Within optB86b-vdW, the (11-20) surface of InGaMgO4 in R3m (8.3 Å film) (remark: doubtful: it includes the strain energy of another functional's geometry) is found to have a surface energy σ of 1.38 J m-2.